Calculated properties

[DFT (PBEsol)] MgZnTe2 (magnesium zinc telluride) in P3m1: mass density = 4.677 g cm⁻³, average nearest-neighbor distance = 2.672 Å, lattice constant a = 4.400 Å, lattice constant c = 7.302 Å, average nearest-neighbor distance at the 4-coordinate Mg site = 2.757 Å
[DFT (r2SCAN)] A15 Ta3Au in Pm-3n: mass density = 17.39 g cm⁻³, average nearest-neighbor distance = 2.681 Å, lattice constant a = 5.208 Å, average nearest-neighbor distance at the 14-coordinate Ta site = 3.027 Å; vs experimental value: a = 5.224 Å (A15)